{"formula": "tetragonal Cu2CdGeSe4", "case": "Sr_Cd defect, 1 in 4", "xc": "DFT-LDA", "calculated energy separation between the highest filled and lowest empty states [eV]": 0.023}
{"formula": "Bi2Se2ClI", "sg": "P3m1, no. 156", "case": "Ge_Bi defect (6-fold site), 1 in 8", "xc": "HSE06+D3(BJ)", "calculated energy separation between the highest filled and lowest empty states [eV]": 0.741, "total spin moment m_s of the cell [Bohr magnetons]": 1, "maximum local spin moment [Bohr magnetons]": 0.238}
{"formula": "TiPdSi", "sg": "Pnma, no. 62", "case": "Zr_Ti defect, 1 in 8", "xc": "DFT-LDA", "calculated energy separation between the highest filled and lowest empty states [eV]": 0.000}
{"formula": "Mg2Cd4S3Se3", "sg": "P2/m, no. 10", "case": "Te_Se defect (next to 2 Cd and 4 Mg), 1 in 6", "xc": "vdW-DF3-opt1", "remark": "doubtful: the k-points may have missed a band edge, or a crossing of bands", "calculated energy separation between the highest filled and lowest empty states [eV]": 0.079}
{"formula": "Sb4Te3", "sg": "R-3m, no. 166", "case": "Hf_Sb defect (6-fold site), 1 in 16", "xc": "hybrid DFT (HSE06)", "calculated energy separation between the highest filled and lowest empty states [eV]": 0.000}
{"formula": "NiAs-type MgTe", "sg": "P63/mmc, no. 194", "case": "Ge_Te defect, 6.25% Ge", "xc": "WC", "calculated energy separation between the highest filled and lowest empty states [eV]": 0.032}
{"formula": "In6AlAs4Sb3", "sg": "R3m, no. 160", "xc": "HISS", "calculated energy separation between the highest filled and lowest empty states [eV]": 0.132}
{"formula": "In5Ga3P8", "sg": "Cm, no. 8", "case": "Zn_In defect (site 3 of 5), 1 in 15", "xc": "hybrid DFT (HSE06)", "calculated energy separation between the highest filled and lowest empty states [eV]": 0.000}
{"formula": "CaPdF4", "sg": "I4/mcm, no. 140", "xc": "hybrid DFT (HSE06)", "calculated energy separation between the highest filled and lowest empty states [eV]": 3.394}
{"formula": "In4BiTe2", "sg": "I41/amd, no. 141", "case": "S_Te defect, 1 in 8", "xc": "hybrid DFT (HSE06)", "calculated energy separation between the highest filled and lowest empty states [eV]": 0.000}
{"formula": "SnSi6C", "sg": "P1", "xc": "GFN1-xTB (tight binding)", "calculated energy separation between the highest filled and lowest empty states [eV]": 0.000}
{"formula": "Zn3N2", "sg": "Ia-3, no. 206", "case": "Al_Zn defect, 1 in 24", "measured": "Zn3N2 (anti-bixbyite, Ia-3): optical gap 1.49 eV (direct; sputtered polycrystalline film with about 5 at.% oxygen, Tauc plot)", "xc": "DFT (r2SCAN)", "calculated energy separation between the highest filled and lowest empty states [eV]": 0.000, "calculated widest band gap in the vicinity of the Fermi level [eV]": 0.213}
{"formula": "In7AlAs8", "sg": "Pmm2, no. 25", "case": "neutral As_In defect (site 3 of 5), 32-atom cell", "xc": "DFT (PBEsol)", "calculated energy separation between the highest filled and lowest empty states [eV]": 0.000}
{"formula": "W2S2SeTe", "sg": "P3m1, no. 156", "case": "Bi_Te defect (site 2 of 2), 1 in 6", "xc": "r²SCAN+rVV10", "calculated energy separation between the highest filled and lowest empty states [eV]": 0.000}
{"formula": "Zr2TiVS8", "sg": "P-3m1, no. 164", "case": "Cl_S defect (site 1 of 4), 1 in 24", "xc": "DFT-LDA", "remark": "doubtful: the moment doesn't fit the electron count, so bands are partly filled on this k-mesh", "calculated energy separation between the highest filled and lowest empty states [eV]": 0.000}
{"formula": "CoMn2TiO6", "sg": "R3, no. 146", "xc": "N12", "calculated energy separation between the highest filled and lowest empty states [eV]": 0.000}